Simulation summary

An O atom (bonded to 1 In and 2 Ga; 3.78 Å from the defect) at interstitial H (charge -1; as a hydroxyl; nearest metals Ga at 2.5 Å, In at 2.7 Å, In at 3.0 Å, Ga at 3.1 Å and Zn at 3.1 Å) in a-InGaZnO (In:Ga:Zn = 1:2:1) was studied in HSE06 on r2SCAN geometries (remark: such values missed their lab check; a learned potential made the glass; it may ionize in a larger cell; metals trap two of the electrons, and in HSE06 such forms are almost never as stable as charge +1), where its ¹⁷O quadrupole coupling constant (C_Q) equals 5.58 MHz.
Within r2SCAN meta-GGA, an O atom (bonded to 2 In and 1 Ga; 3.00 Å from the defect) at interstitial H (charge -1; as H on metal; nearest metals Ga at 1.6 Å, In at 2.5 Å, In at 2.8 Å, In at 3.0 Å and Ga at 3.2 Å) in indium gallium oxide (amorphous, 2 In per 1 Ga) (remark: such values missed their lab check; a learned potential made the glass; usually not the lowest form at this charge) is found to have a ¹⁷O quadrupole coupling constant (C_Q) of 4.62 MHz and a quadrupolar asymmetry of 0.16.
An O atom (bonded to 1 In and 3 Zn; 2.85 Å from the defect) at an O vacancy (charge 0; the missing O was bonded to 2 In and 2 Zn; nearest metals Zn at 1.5 Å, In at 1.9 Å, In at 2.0 Å, Zn at 2.9 Å and Zn at 3.5 Å) in a-InGaZnO (In:Ga:Zn = 5:1:3) was studied in r2SCAN meta-GGA (remark: such values missed their lab check; a learned potential made the glass; the structure isn't a minimum in HSE06), where its ¹⁷O quadrupole coupling constant (C_Q) equals 3.03 MHz and its quadrupolar asymmetry equals 0.41.
An O atom (bonded to 2 Ga at 1.79 to 1.82 Å) in gallium zinc oxide (amorphous, 2 Ga per 1 Zn) (undefected host, quenched structure no. 7) was studied in HSE06 on r2SCAN geometries (remark: such values missed their lab check; a learned potential made the glass), where its ¹⁷O quadrupole coupling constant (C_Q) equals 5.02 MHz.
Within HSE06 on r2SCAN geometries, an O atom (bonded to 2 In and 2 Ga; 3.68 Å from the defect) at an O vacancy holding two H (charge +2; as one H on metal and a hydroxyl; the missing O was bonded to 1 In and 2 Ga; nearest metals Ga at 1.9 Å, In at 2.2 Å, Ga at 2.5 Å, Ga at 2.8 Å and Ga at 3.6 Å) in indium gallium oxide (amorphous, 1 In per 2 Ga) (remark: such values missed their lab check; a learned potential made the glass) is found to have a ¹⁷O quadrupole coupling constant (C_Q) of -1.99 MHz.
An O atom (bonded to 2 In and 2 Zn; 3.63 Å from the defect) at an O vacancy (charge +2; the missing O was bonded to 2 In and 2 Zn; nearest metals Zn at 1.7 Å, In at 2.2 Å, In at 2.3 Å, Zn at 2.9 Å and Zn at 3.2 Å) in amorphous In-Zn oxide (In:Zn = 1:2) was studied in r2SCAN meta-GGA (remark: such values missed their lab check; a learned potential made the glass; the sign means little, as η is near 1), where its ¹⁷O quadrupole coupling constant (C_Q) equals 1.90 MHz and its quadrupolar asymmetry equals 0.91.
An O atom (bonded to 4 In; 3.49 Å from the defect) at an O vacancy (charge 0; the missing O was bonded to 1 In and 2 Zn; nearest metals Zn at 1.6 Å, Zn at 1.6 Å, In at 1.8 Å, In at 3.1 Å and In at 3.6 Å) in indium zinc oxide (amorphous, 5 In per 1 Zn) was studied in LAK on r2SCAN geometries (remark: such values missed their lab check; a learned potential made the glass), where its ¹⁷O quadrupole coupling constant (C_Q) equals 2.74 MHz.
Within r2SCAN meta-GGA, an O atom (bonded to 4 In; 2.54 Å from the defect) at an O vacancy (charge 0; the missing O was bonded to 4 In; nearest metals In at 1.7 Å, In at 2.0 Å, In at 2.5 Å, In at 2.9 Å and Zn at 3.7 Å) in a-InGaZnO (In:Ga:Zn = 10:1:1) (remark: such values missed their lab check; a learned potential made the glass; the sign means little, as η is near 1) is found to have a ¹⁷O quadrupole coupling constant (C_Q) of -1.78 MHz and a quadrupolar asymmetry of 0.95.
An O atom (bonded to 1 In, 1 Ga and 1 Zn at 1.87 to 2.12 Å) in a-InGaZnO (In:Ga:Zn = 2:1:3) (undefected host, quenched structure no. 4) was studied in HSE06 on r2SCAN geometries (remark: such values missed their lab check; a learned potential made the glass), where its ¹⁷O quadrupole coupling constant (C_Q) equals 5.98 MHz.
Within r2SCAN meta-GGA, an O atom (bonded to 3 Ga at 1.86 to 1.94 Å) (the lower in coupling of 2 such) in amorphous Ga2O3 (defect-free, quenched sample 6) (remark: such values missed their lab check; a learned potential made the glass) is found to have a ¹⁷O quadrupole coupling constant (C_Q) of 5.38 MHz and a quadrupolar asymmetry of 0.44.
An O atom (bonded to 2 In and 2 Ga at 1.89 to 2.27 Å) in indium gallium oxide (amorphous, 1 In per 1 Ga) (undefected host, quenched structure no. 5) was studied in HSE06 on r2SCAN geometries (remark: such values missed their lab check; a learned potential made the glass), where its ¹⁷O quadrupole coupling constant (C_Q) equals -3.21 MHz.
An O atom (bonded to 2 Ga and 2 Zn; to 2 Ga and 1 Zn without the defect; 3.19 Å from the defect) at interstitial H (charge +1; as a hydroxyl; nearest metals Ga at 2.4 Å, Ga at 2.5 Å, Zn at 2.6 Å, Zn at 2.7 Å and Ga at 2.9 Å) in amorphous In-Ga-Zn oxide (In:Ga:Zn = 1:3:6) was studied in LAK on r2SCAN geometries (remark: such values missed their lab check; a learned potential made the glass), where its ¹⁷O quadrupole coupling constant (C_Q) equals -2.99 MHz.
An O atom (bonded to 2 In, 1 Ga and 1 Zn; 3.34 Å from the defect) at an O vacancy (charge +2; the missing O was bonded to 1 In, 2 Ga and 1 Zn; nearest metals In at 2.0 Å, Ga at 2.0 Å, Zn at 2.2 Å, Ga at 2.4 Å and Ga at 3.4 Å) in amorphous In-Ga-Zn oxide (In:Ga:Zn = 2:3:1) was studied in HSE06 on r2SCAN geometries (remark: such values missed their lab check; a learned potential made the glass; includes a lasting rearrangement of the glass), where its ¹⁷O quadrupole coupling constant (C_Q) equals 5.05 MHz.
An O atom (bonded to 1 Ga and 3 Zn; 2.91 Å from the defect) at an O vacancy holding one H (charge -1; as H on metal; the missing O was bonded to 2 Ga and 2 Zn; nearest metals Ga at 1.6 Å, Zn at 1.7 Å, Zn at 2.0 Å, Ga at 2.5 Å and Zn at 3.4 Å) in melt-quenched amorphous InGaZnO₄ (quench rate 3 K/ps) was studied in LAK on r2SCAN geometries (remark: such values missed their lab check; a learned potential made the glass; it may ionize in a larger cell; metals trap two of the electrons, and in HSE06 such forms are almost never as stable as charge +1), where its ¹⁷O quadrupole coupling constant (C_Q) equals -3.42 MHz.
An O atom (bonded to 3 Ga; 3.07 Å from the defect) at interstitial H (charge +1; as a hydroxyl; nearest metals Ga at 2.3 Å, In at 2.4 Å, Ga at 2.5 Å, In at 2.7 Å and Ga at 2.8 Å) in amorphous In-Ga oxide (In:Ga = 1:5) was studied in r2SCAN meta-GGA (remark: such values missed their lab check; a learned potential made the glass), where its ¹⁷O quadrupole coupling constant (C_Q) equals 5.76 MHz and its quadrupolar asymmetry equals 0.80.
Within HSE06 on r2SCAN geometries, an O atom (bonded to 2 Ga and 1 Zn; 2.82 Å from the defect) at an O vacancy holding one H (charge -1; as H on metal; the missing O was bonded to 3 Ga; nearest metals Ga at 1.5 Å, Ga at 1.9 Å, Ga at 2.0 Å, Zn at 2.5 Å and Zn at 3.4 Å) in gallium zinc oxide (amorphous, 1 Ga per 2 Zn) (remark: such values missed their lab check; a learned potential made the glass; it may ionize in a larger cell; metals trap two of the electrons, and in HSE06 such forms are almost never as stable as charge +1; the sign means little, as η is near 1) is found to have a ¹⁷O quadrupole coupling constant (C_Q) of 5.48 MHz.
An O atom (bonded to 1 In and 2 Ga at 1.84 to 2.15 Å) in indium gallium oxide (amorphous, 3 In per 1 Ga) (undefected host, quenched structure no. 6) was studied in HSE06 on r2SCAN geometries (remark: such values missed their lab check; a learned potential made the glass), where its ¹⁷O quadrupole coupling constant (C_Q) equals 4.49 MHz.
Within HSE06 on r2SCAN geometries, an O atom (bonded to 2 Ga and 2 Zn; 3.02 Å from the defect) at an O vacancy holding two H (charge 0; as two H on metals; the missing O was bonded to 2 Ga and 1 Zn; nearest metals Ga at 1.8 Å, Ga at 1.9 Å, Zn at 2.4 Å, Zn at 2.6 Å and Ga at 3.4 Å) in amorphous Ga-Zn oxide (Ga:Zn = 1:1) (remark: such values missed their lab check; a learned potential made the glass; includes a lasting rearrangement of the glass) is found to have a ¹⁷O quadrupole coupling constant (C_Q) of -1.91 MHz.
Within HSE06 on r2SCAN geometries, an O atom (bonded to 1 In and 2 Zn at 1.88 to 2.07 Å) in amorphous In-Ga-Zn oxide (In:Ga:Zn = 4:1:1) (defect-free, quenched sample 7) (remark: such values missed their lab check; a learned potential made the glass) is found to have a ¹⁷O quadrupole coupling constant (C_Q) of 5.53 MHz.
An O atom (bonded to 2 In and 2 Zn; 3.30 Å from the defect) at an O vacancy holding one H (charge +1; as H on metal; the missing O was bonded to 3 In; nearest metals In at 2.1 Å, In at 2.2 Å, In at 2.5 Å, Zn at 3.1 Å and Zn at 3.1 Å) in indium zinc oxide (amorphous, 2 In per 1 Zn) was studied in r2SCAN meta-GGA (remark: such values missed their lab check; a learned potential made the glass), where its ¹⁷O quadrupole coupling constant (C_Q) equals -2.33 MHz and its quadrupolar asymmetry equals 0.46.
An O atom (bonded to 1 In, 1 Ga and 2 Zn; 2.74 Å from the defect) at an O vacancy with one H 3.7 Å away (charge -1; as H on metal; the missing O was bonded to 2 Ga and 1 Zn; the metals nearest to the vacant site are Zn at 1.4 Å, In at 1.9 Å, Zn at 2.3 Å, Ga at 3.0 Å and Zn at 3.3 Å) in amorphous In-Ga-Zn oxide (In:Ga:Zn = 1:1:2) was studied in r2SCAN meta-GGA (remark: such values missed their lab check; a learned potential made the glass; metals trap two of the electrons, and in HSE06 such forms are almost never as stable as charge +1), where its ¹⁷O quadrupole coupling constant (C_Q) equals 3.69 MHz and its quadrupolar asymmetry equals 0.48.
Within r2SCAN meta-GGA, an O atom (bonded to 4 In at 2.12 to 2.25 Å) in In₂O₃ in the amorphous phase (undefected host, quenched structure no. 6) (remark: such values missed their lab check; a learned potential made the glass) is found to have a ¹⁷O quadrupole coupling constant (C_Q) of -2.28 MHz and a quadrupolar asymmetry of 0.33.
An O atom (bonded to 3 In and 1 Zn at 2.09 to 2.18 Å) in amorphous In-Ga-Zn oxide (In:Ga:Zn = 3:2:1) (defect-free, quenched sample 8) was studied in HSE06 on r2SCAN geometries (remark: such values missed their lab check; a learned potential made the glass), where its ¹⁷O quadrupole coupling constant (C_Q) equals 2.62 MHz.
Within HSE06 on r2SCAN geometries, an O atom (bonded to 4 Zn; 3.59 Å from the defect) at an O vacancy (charge +2; the missing O was bonded to 2 In and 2 Zn; nearest metals In at 2.4 Å, In at 2.5 Å, Zn at 2.5 Å, Zn at 2.9 Å and Zn at 2.9 Å) in indium zinc oxide (amorphous, 1 In per 3 Zn) (remark: such values missed their lab check; a learned potential made the glass) is found to have a ¹⁷O quadrupole coupling constant (C_Q) of 1.72 MHz.
Within r2SCAN meta-GGA, an O atom (bonded to 1 In and 2 Ga at 1.87 to 2.16 Å) in a-InGaZnO (In:Ga:Zn = 3:1:1) (undefected host, quenched structure no. 8) (remark: such values missed their lab check; a learned potential made the glass) is found to have a ¹⁷O quadrupole coupling constant (C_Q) of 5.18 MHz and a quadrupolar asymmetry of 0.79.
An O atom (bonded to 1 Ga and 2 Zn; to 1 Ga and 3 Zn without the defect; 3.37 Å from the defect) at an O vacancy (charge +2; the missing O was bonded to 4 Zn; nearest metals Zn at 2.0 Å, Zn at 2.2 Å, Zn at 2.6 Å, Zn at 2.9 Å and Zn at 3.3 Å) in amorphous Ga-Zn oxide (Ga:Zn = 1:5) was studied in r2SCAN meta-GGA (remark: such values missed their lab check; a learned potential made the glass; the sign means little, as η is near 1), where its ¹⁷O quadrupole coupling constant (C_Q) equals -4.75 MHz and its quadrupolar asymmetry equals 0.96.
Within LAK on r2SCAN geometries, an O atom (bonded to 1 In, 1 Ga and 1 Zn; to 1 In, 2 Ga and 1 Zn without the defect; 3.85 Å from the defect) at interstitial H (charge -1; as a hydroxyl; nearest metals Ga at 2.5 Å, In at 2.7 Å, In at 2.8 Å, In at 3.2 Å and Ga at 3.2 Å) in a-InGaZnO (In:Ga:Zn = 1:4:1) (remark: such values missed their lab check; a learned potential made the glass; metals trap two of the electrons, and in HSE06 such forms are almost never as stable as charge +1; the sign means little, as η is near 1) is found to have a ¹⁷O quadrupole coupling constant (C_Q) of 4.50 MHz.
An O atom (bonded to 2 In and 2 Zn; 3.40 Å from the defect) at interstitial H (charge -1; as a hydroxyl; nearest metals Zn at 2.3 Å, In at 2.5 Å, Ga at 2.8 Å, In at 3.0 Å and Zn at 3.2 Å) in a-InGaZnO (In:Ga:Zn = 5:1:6) was studied in LAK on r2SCAN geometries (remark: such values missed their lab check; a learned potential made the glass; it may ionize in a larger cell; metals trap two of the electrons, and in HSE06 such forms are almost never as stable as charge +1; includes a lasting rearrangement of the glass), where its ¹⁷O quadrupole coupling constant (C_Q) equals -2.89 MHz.
An O atom (bonded to 2 In, 1 Ga and 1 Zn at 1.90 to 2.39 Å) in a-InGaZnO (In:Ga:Zn = 2:1:2) (undefected host, quenched structure no. 5) was studied in HSE06 on r2SCAN geometries (remark: such values missed their lab check; a learned potential made the glass), where its ¹⁷O quadrupole coupling constant (C_Q) equals -3.14 MHz.
An O atom (bonded to 2 Ga and 1 Zn; 3.38 Å from the defect) at an O vacancy holding two H (charge 0; as two H on metals; the missing O was bonded to 2 Ga and 2 Zn; nearest metals Zn at 1.9 Å, Ga at 2.0 Å, Ga at 2.1 Å, Zn at 2.4 Å and Zn at 3.4 Å) in amorphous In-Ga-Zn oxide (In:Ga:Zn = 1:3:2) was studied in LAK on r2SCAN geometries (remark: such values missed their lab check; a learned potential made the glass), where its ¹⁷O quadrupole coupling constant (C_Q) equals 3.61 MHz.
An O atom (bonded to 2 In and 2 Zn at 1.94 to 2.23 Å) in a-InGaZnO (In:Ga:Zn = 2:1:1) (undefected host, quenched structure no. 8) was studied in HSE06 on r2SCAN geometries (remark: such values missed their lab check; a learned potential made the glass), where its ¹⁷O quadrupole coupling constant (C_Q) equals 2.52 MHz.
An O atom (bonded to 1 In and 3 Zn at 1.96 to 2.14 Å) in indium zinc oxide (amorphous, 1 In per 5 Zn) (undefected host, quenched structure no. 5) was studied in HSE06 on r2SCAN geometries (remark: such values missed their lab check; a learned potential made the glass), where its ¹⁷O quadrupole coupling constant (C_Q) equals 1.97 MHz.